Calculated properties

compound, symmetry, theory, theoretical excess of the least direct gap over the band gap in TASK [eV]
TiTaN3, R-3, TASK, 0.06
Li2HfZrCo2Si2, P-4m2, TASK, 0.24
Nb2Co2AlSb, P-4m2, TASK, 0.00
ThTaN3, Pnma, TASK, 0.00